First-principles data

Task: estimate the r2SCAN meta-GGA result for Ca₂YPt [P4mm].
Answer: interband imaginary permittivity ε″ at 3 eV 3.3 and interband imaginary permittivity ε″ at 5 eV 5.0